- warwickite-type BGaMgO4: r2SCAN meta-GGA volume 9 Å^3/atom